Simulation summary

Compound & Case & Method & Remark & Result \\
\hline
interstitial hydrogen near the interfaces of a HfO2/SiO2 bilayer dielectric on Si(001) & 6.5 Å into the Si from interface 1, the upper (001) face of Si against SiO2, bonded to 2 Si at charge +1, bonded to 1 Si at charge -1, Fermi level at the VBM of Si, against H2 molecules & HSE06 hybrid DFT & one site in one model; its depth differs with its charge; not checked against measurements & E_f (q = +1) 0.83 eV \\
F on O's site in amorphous In-Ga-Zn oxide (In:Ga:Zn = 10:1:1) & at an O site originally bonded to In at 2.15 Å, In at 2.15 Å, In at 2.21 Å, In at 2.21 Å, Fermi level at the conduction band minimum, against ½F2 and ½O2 & HSE06 (relaxed in HSE06) & a learned potential made the glass; not checked against measurements; one site in one model & E_f (q = +1) -0.78 eV; E_f (q = -1) 2.95 eV \\
interstitial oxygen in amorphous gallium zinc oxide (Ga:Zn = 5:1) & at a site where it rests at charge 0 as a peroxide ion, with O bonded to Ga at 1.94 Å, Ga at 2.27 Å, and O bonded to Ga at 1.92 Å, Zn at 2.25 Å, Ga at 2.32 Å, Fermi level at the conduction band minimum, against ½O2 & HISS & a learned potential made the glass; not checked against measurements, and a related check on crystals missed; one site in one model & E_f (q = 0) 1.47 eV; E_f (q = -2) -3.26 eV \\
a Si vacancy near the interface of SiO2 on the polar faces of 4H-SiC & 6.4 Å into the 4H-SiC from interface 2, the C face, (000-1), of 4H-SiC against SiO2, at a site bonded to 4 C, Fermi level at the VBM of 4H-SiC, against Si & HSE06 hybrid DFT & one site in one model; the defect moves or rebonds away from this site; a broken-symmetry spin state; not checked against measurements & E_f (q = 0) 7.45 eV \\
H(ads) on Rh(111) with an existing CH3 coverage of 6.0 nm⁻² & supercell area of 1.01 nm² & RPBE//rev-vdW-DF2 & the same calculation in rev-vdW-DF2 missed its lab check on clean surfaces; the search may have missed a lower arrangement of the layer & reaction energy of formation from gaseous H2 -0.41 eV; change in adsorption energy relative to the clean surface (positive = weaker binding) -0.04 eV \\
V_O defect in the interface region of Al2O3 on GaN(0001) & a-Al2O3/GaN(000-1) N-face, interface 2, 1.1 Å into the a-Al2O3, site bonded to 3 Al, E_F = E_VBM(GaN), O2 molecule reference & HSE06 hybrid DFT & one site in one model; the defect moves or rebonds away from this site; not checked against measurements & E_f (q = 0) 5.86 eV; E_f (q = -1) 9.64 eV \\
nitrogen substituting for oxygen in amorphous indium gallium zinc oxide (In:Ga:Zn = 1:4:1) & site-averaged, Fermi level at the conduction band minimum (n-type limit), ½N2 and ½O2 references & DD-PBE0 & a learned potential made the glass; not checked against measurements, and a related check on crystals missed; a single hole may be bound too weakly & E_f (q = 0) 4.65 eV \\
an O vacancy near the interface of amorphous HfO2 on amorphous InGa3Zn2O8 & 2.0 Å into the amorphous HfO2 from interface 2, at a site bonded to 3 Hf, Fermi level at the VBM of amorphous InGa3Zn2O8, against O2 molecules & r2SCAN meta-GGA & one site in one model; not converged with the cell's size; a lower structure may be missing; not checked against measurements & E_f (q = +2) 0.54 eV \\
interstitial O2 molecule in amorphous In-Ga-Zn oxide (In:Ga:Zn = 1:2:1) & E_F = E_CBM, with respect to O2(g), site bordering a void, geometry at charge 0: spin-triplet O2, both O atoms without metal bonds & DD-PBE0 & a learned potential made the glass; not checked against measurements, and a related check on crystals missed; without dispersion; one site in one model & E_f (q = 0) 0.54 eV; E_f (q = -1) -0.47 eV; E_f (q = -2) -1.16 eV \\
MeCp adsorbed on Ir(111) & - & r2SCAN+rVV10//rev-vdW-DF2 & the same calculation in rev-vdW-DF2 missed its lab check & formation energy ΔE_f with respect to gaseous CH4 and H2 4.54 eV \\
near-interface V_N, Si3N4 on the polar faces of GaN & a-Si3N4/GaN(000-1) N-face, interface 2, 1.4 Å into the a-Si3N4, site bonded to 3 Si, E_F = E_VBM(GaN), N2 molecule reference & HISS & one site in one model; not checked against measurements & E_f (q = +1) -0.02 eV; E_f (q = 0) 3.63 eV \\
CH3NH adsorbed on Si-terminated ZrSi2(021) (axes c < a < b) & - & r2SCAN+rVV10//rev-vdW-DF2 & the same calculation in rev-vdW-DF2 missed its lab check & formation energy E_f with respect to gaseous CH4, NH3 and H2 -0.58 eV \\
near-interfacial V_O in an amorphous Al2O3/InGaZnO4 bilayer, both layers amorphous & d = 2.0 Å from interface 2 into a-Al2O3, local coordination 2 × Al, E_F = E_V (a-InGaZnO4), μ ref. O2 molecule & HSE06 hybrid DFT & one site in one model; not checked against measurements & E_f (q = +1) 2.96 eV; E_f (q = 0) 5.84 eV \\
atomic Ni adsorbed on Al/Ni-terminated NiAl(110) precovered with 2.1 I per nm² & supercell area of 0.94 nm² & rev-vdW-DF2 & this method missed its lab check on clean surfaces & formation energy with respect to Ni(s) 0.63 eV; change in adsorption energy relative to the clean surface (positive = weaker binding) -0.33 eV \\
CHNH on the Si-terminated IrSi(011) surface (axes b < a < c) & - & r2SCAN+rVV10//rev-vdW-DF2 & the same calculation in rev-vdW-DF2 missed its lab check & formation energy E_f with respect to gaseous CH4, NH3 and H2 0.89 eV \\
Ru(PF2)2 adsorbed on Ru(0001) & - & optB88-vdW//rev-vdW-DF2 & the same calculation in rev-vdW-DF2 missed its lab check & formation energy referenced to solid Ru and gas-phase HF, PH3 and H2 -4.55 eV \\
CCC adsorbed on Si-terminated tetragonal MoSi2(112) & - & RPBE//rev-vdW-DF2 & the same calculation in rev-vdW-DF2 missed its lab check; the surface itself rearranges & formation energy ΔE_f with respect to gaseous CH4 and H2 6.04 eV \\
O2 interstitial in amorphous In-Zn oxide with a cation ratio of In:Zn = 2:1 & at a site beside a void where it rests at charge 0 as a triplet O2 molecule, with O bonded to no metal, and O bonded to Zn at 2.27 Å, Zn at 2.45 Å, Fermi level at the conduction band minimum, against O2 gas & HSE06 hybrid DFT & a learned potential made the glass; not checked against measurements, and a related check on crystals missed; without dispersion; one site in one model & E_f (q = 0) 1.23 eV; E_f (q = -1) 0.94 eV; E_f (q = -2) 0.70 eV \\
amorphous InGaZnO4 with one O atom replaced by Cl & site-averaged, Fermi level at the conduction band minimum (n-type limit), ½Cl2 and ½O2 references & DD-PBE0 & a learned potential made the glass; not checked against measurements & E_f (q = +1) 2.22 eV \\
substitutional N on the O site in amorphous In-Ga-O (In:Ga = 1:1) & O site, d(O–Ga) = 1.90, 1.92 Å and d(O–In) = 2.24 Å in the pristine structure, E_F = E_CBM, chemical potentials from ½N2 and ½O2 & HSE06 hybrid DFT & a learned potential made the glass; not checked against measurements, and a related check on crystals missed; one site in one model; may include the glass's own relaxation; includes a lasting rearrangement of the glass & E_f (q = +1) 4.85 eV \\
adsorbed CH3NC(CH3)NCHO on Cu(111) & - & optB88-vdW//rev-vdW-DF2 & the same calculation in rev-vdW-DF2 missed its lab check & formation energy referenced to gas-phase CH4, NH3, H2O and H2 4.17 eV \\
single O vacancy in the near-interface region of an amorphous Al2O3/(-201)-oriented β-Ga2O3 structure & 2.6 Å into the amorphous Al2O3 from interface 2, at a site bonded to 3 Al, Fermi level at the VBM of β-Ga2O3, against O2 molecules & r2SCAN meta-GGA & one site in one model; includes a wider rearrangement of the stack; not converged with the cell's size; a lower structure may be missing; not checked against measurements & E_f (q = +2) 0.70 eV \\
SiH2F adsorbed on Si-terminated C49-TiSi2(021) (axes a < c < b) & - & RPBE//rev-vdW-DF2 & the same calculation in rev-vdW-DF2 missed its lab check & formation energy E_f with respect to gaseous HF, SiH4 and H2 -1.35 eV \\
O interstitial in amorphous In-Ga-Zn-O (In:Ga:Zn = 1:1:2) & at a site where it rests at charge 0 as a peroxide ion, with O bonded to Ga at 2.13 Å, Zn at 2.16 Å, In at 2.22 Å, and O bonded to Ga at 1.91 Å, Zn at 2.10 Å, Zn at 2.11 Å, Fermi level at the conduction band minimum, against ½O2 & r2SCAN meta-GGA & a learned potential made the glass; not checked against measurements, and a related check on crystals missed; a single hole may be bound too weakly; one site in one model & E_f (q = -1) 0.41 eV \\